gaseous AlFI2 was studied in rev-vdW-DF2//r2SCAN+rVV10 (remark: only r2SCAN+rVV10 has a lab check's verdict), where its dimerisation energy (per dimer, negative if bound) equals -1.64 eV.